Simulation summary

With r2SCAN meta-GGA, we obtain for a Zn atom (bonded to 4 O; 3.96 Å from the defect) at interstitial H (charge -1; as H on metal; nearest metals Ga at 1.6 Å, Ga at 2.4 Å, Zn at 2.4 Å, Zn at 2.9 Å and In at 3.2 Å) in amorphous oxide with a metal composition of In:Ga:Zn = 5:1:6 (remark: such values missed their lab check; a learned potential made the glass; usually not the lowest form at this charge) a quadrupole coupling C_Q of ⁶⁷Zn of 12.7 MHz and a field-gradient asymmetry η of 0.55.
With r2SCAN meta-GGA, we obtain for the O_{i}–Hf_{In} pair in monoclinic IGZO (InGaZnO4) [P2/m] (Ga and Zn ordered in rows, charge +1, C1 but nearly Cs symmetry, local vibrational mode: the only one, mainly a stretch of O-O) (remark: its lab check passed, but had no case like this) an isotope shift of the harmonic wavenumber (¹⁸O in place of ¹⁶O at the defect's O) of -25.8 cm-1 and an isotope shift of the harmonic wavenumber (¹⁸O in place of ¹⁶O at an O 1.45 Å from the defect's O) of -29.1 cm-1.
With transition-state theory on HSE06-D3(BJ)//r2SCAN+rVV10, we obtain for the reaction SiH4(g) → SiH3* + H* (dissociative adsorption) at two bonded surface atoms (bare Si and bare Si) on otherwise H-covered Si(110) (1.25 nm² cell) (remark: r2SCAN+rVV10 missed its lab check on barriers) a log10 of the rate constant of crossing the barrier in s⁻¹ (from the adsorbed state, 800 °C) of 10.3 and a log10 of the rate constant of crossing the barrier in s⁻¹ (from the adsorbed state, 1000 °C) of 10.5.
Calculations on a Ti atom (bonded to 4 Cl, and to Si of the surface) of intact adsorbed TiCl4 on bare NiSi(010), in the setting Pnma, whose b is the shortest axis (coverage 0.89 per nm²) with PBEsol ΔSCF on r2SCAN+rVV10 geometries (remark: its lab check passed, but had no case like this; the thin slab distorts; the surface is metastable, as it has a lower form; may be in another magnetic state; its calibration, in a metal, may not carry over; at best metastable, as a reacted form is lower; less sure for a transition metal in a compound) yield a core-level Ti 2p3/2 binding energy (from the Fermi level, calibrated to one measured line) of 454.28 eV.